ZrO2 (polar orthorhombic, No. 29) doped with Y and Ta on 6.25% and 6.25% of the cation sites respectively, (001) film with ε_xx = ε_yy = 0% in the film plane, one quasirandom Zr28Y2Ta2O64 supercell, monodomain, index 1 for the long axis, index 3 for the polarization direction relative to fluorite
functional: r²SCAN
remark: not checked against measurements
piezoelectric constant d33,f of a clamped film (along its normal): -4.12 pm/V